Crystal	Space group	System	Theory	Remark	Result
the gas-phase oxidative addition WCp2 + CH3OH → WH(CH3O)Cp2	-	-	transition-state theory with Eckart tunneling on PBE0-D3(BJ)//ωB97X-D3(BJ)	the same calculation in ωB97M-V missed its lab check on rates; needs a change of spin, so may be far slower; may be far slower at low pressure; strong spin-orbit coupling is left out	singlet-channel log₁₀[k∞(100 °C)/(cm³ molecule⁻¹ s⁻¹)] -18.2; singlet-channel log₁₀[k∞(200 °C)/(cm³ molecule⁻¹ s⁻¹)] -17.6; singlet-channel log₁₀[k∞(300 °C)/(cm³ molecule⁻¹ s⁻¹)] -17.2; singlet-channel log₁₀[k∞(400 °C)/(cm³ molecule⁻¹ s⁻¹)] -16.8
SiF2 on (1×1)-H/Ru(0001), H at fcc sites	-	molecular adsorbate, areal density 0.99 nm⁻²	rev-vdW-DF2	a bond of the surface opens	d_min(Si_ads-Ru_surf) 2.32 Å
gas-phase silylation Ir(acac)(CO)2 + SiH4 → Ir(SiH3)(CO)2 + Hacac	-	Hacac: acetylacetone (enol), acac: acetylacetonate	transition-state theory with Eckart tunneling on PBE0-D3(BJ)//ωB97X-D3(BJ)	not checked against measurements	log₁₀[k∞(100 °C)/(cm³ molec⁻¹ s⁻¹)] -26.6; log₁₀[k∞(200 °C)/(cm³ molec⁻¹ s⁻¹)] -23.6; log₁₀[k∞(300 °C)/(cm³ molec⁻¹ s⁻¹)] -21.6; log₁₀[k∞(400 °C)/(cm³ molec⁻¹ s⁻¹)] -20.1
W	Im-3m	Nb substituting for W at the (112) coherent twin boundary	r2SCAN meta-GGA	not checked against measurements	E_seg at the site nearest the fault plane, negative for binding 0.005 eV
gaseous [LiI]2	-	name: lithium iodide dimer	r2SCAN-D4//ωB97X-D3(BJ)	not checked against measurements	IP_vert 8.68 eV; IE_ad (rearranged cation structure) 8.17 eV; VEA 0.28 eV; adiabatic electron affinity (rearranged anion) 0.44 eV; E(neutral) − E(anion) at the rearranged anion geometry 1.53 eV
bare Mo(110) surface	-	reaction C5H13O2Si* + H2O → C5H14O3Si + H* at a full inhibitor layer of trimethoxy(propyl)silane (bound by Si(nPr)(OMe)3 → SiC5H13O2* + CH2O* + ½ H2; 2.0 per nm²), cell footprint 1.54 nm²	optB88-vdW//r2SCAN+rVV10	r2SCAN+rVV10 missed its lab check on layers' densities and losses	reaction energy from the separated reactants to the adsorbed products -0.14 eV; ΔEr for non-interacting reactants going to non-interacting products 0.64 eV; reaction energy between isolated reactants and isolated products, surface annealed 0.24 eV; E_des of the gaseous product 0.79 eV
the gas-phase dissociative electron attachment e⁻ + HfCpMe → HfMe⁻ + Cp	-	-	CCSD(T)//ωB97X-D3(BJ)	not checked against measurements	thermochemical threshold at 0 K 4.23 eV
gaseous GaH2(SMe)	-	name: dihydrido(methanethiolato)gallium	ωB97M-V//ωB97X-D3(BJ)	-	S 3p contribution to the hole orbital after ionisation without geometry relaxation 83 %; Ga 4p contribution to the hole orbital after ionisation without geometry relaxation 8 %; H 1s contribution to the hole orbital after ionisation without geometry relaxation 5 %; root-mean-square radius of the orbital emptied on vertical ionisation 1.5 Å